DFT results

Crystal, System, Method, Remark, Ground-state IAO charge of Si [e]
Si4O5N2 on Si(001), Si atom (bonded to 3 O at 1.62 to 1.68 Å and 1 N at 1.75 Å; 4.4 Å from the defect's centre; 2.8 Å into the amorphous Si4O5N2 from the other interface) at interstitial H (charge +1; 4.9 Å into the amorphous Si4O5N2 from the interface) in a stack, HSE06, one small model of the interface, 1.74